Calculated properties

Compound, Space group, System, Method, Result
tetragonal Mo2B, I4/mcm, (332) surface, DFT (r2SCAN), γ_surf 3.26 J/m^2
AgCuI₂ (1 1 1) surface, "I4̄2d, no. 122", -, DFT (r2SCAN), γ_surf 0.13 J/m^2
Ca₃MgSnTe₅, "P3m1, no. 156", -, r2SCAN+rVV10, mean atomic volume 30.9 A^3/atom
C₂La₂N, "C2/m, no. 12", -, r2SCAN+rVV10, mean atomic volume 17.6 A^3/atom
C₂KO₆Sc (101̄7) surface, "R3̄, no. 148", -, DFT (r2SCAN), γ_surf 0.46 J/m^2
BaO₃Zn₂, "Immm, no. 71", -, DFT (r2SCAN), bulk elastic modulus 128 GPa
CaCu3Al2, P6/mmm, (11-20) surface, the study of adsorption in HSE06 (starting from r2SCAN's structures), E_ads(H) from HSE06 -0.64 eV; E_ads(N) from HSE06 -0.86 eV; E_ads(H) − E_ads(N) (HSE06) 0.21 eV
Mg3Pd2Te7, P-3m1, -, r2SCAN+rVV10, magnetic moment 0.00 μB/atom